We ran LDA on r2SCAN+rVV10 geometries on N substituting for O at the 180° domain wall on (010) in ferroelectric orthorhombic (Pca2_1) HfO₂ (locally Pbca, tetragonal mode reversed, no shift of the polar layers, q = -1, 3-coordinate O site, defect at (0.25, 0.75, 0.25) in the nonpolar parent cell, 53 Å² of wall per defect) (remark: not checked against measurements; uncorrected for its images' field, which can attract the wall) and found that its trapping energy of the defect at the domain wall, positive if attractive is 0.043 eV and its absolute domain-to-domain energy difference of the defect is 0.001 eV.